Computed values

| formula | symmetry | method | electronic density of states near the Fermi level (within about 0.2 eV) [states/eV per atom] |
|---|---|---|---|
| tetragonal PbGe₇ | I-42m | DFT-PBEsol | 0.053 |